Calculated properties

At the PBE level, CsH$_{6}$KO$_{6}$Sn [R3] shows a bulk modulus of 26 GPa. At the PBEsol level, In2GaAlP4 [Cm] shows a shortest distance between two atoms of 2.359 Å. At the PBEsol level, MgO shows a lattice constant a of 4.214 Å, a density of 3.577 g/cm³, a mean distance to the nearest neighbour of 2.107 Å and a shortest distance between two atoms of 2.107 Å. Measurements on MgO (Fm-3m) find a = 4.21 Å (rock-salt, 298 K) and a density of 3.58 g/cm³ (periclase, 298 K). According to PET-OMat-S (machine-learned potential), Mn2CoGaN [P4/mmm] has a volume of 11 Å³ per atom. At the PBE level, As substituting for Si (site 1 of 2) in IrPtSi2 [Pmn21] (1 in 16) shows a lattice constant a of 3.609 Å, a lattice constant b of 5.479 Å, a lattice constant c of 6.068 Å, a mean distance from the doped site to its 8 nearest neighbours of 2.650 Å and a change in volume per atom of 0.812 %. According to PBEsol, a Ge substitutional on B (GeB) in BBaGaH$_{2}$O$_{3}$ [P6$_{3}$/m] (25% Ge) has a lattice constant a of 5.134 Å, a lattice constant c of 8.658 Å, a mean distance from the doped site to its 3 nearest neighbours of 1.776 Å and a change in volume per atom of 3.899 %. At the B3LYP level, the neutral S vacancy (VS) (site 1 of 6) in ordered Hg$_{0.5}$Cd$_{0.5}$S [Cm] (36-atom cell) shows a computed widest gap near the Fermi level of 2.305 eV and a computed gap between filled and empty levels of 2.305 eV. At the PBE level, a N substitutional on O (NO) (next to 1 Hf and 1 Zr) in Ba$_{2}$HfO$_{6}$Zr [P4/mmm] (8.33% N) shows a net spin moment of the cell of 1 μB and a largest spin moment on one atom of 0.773 μB.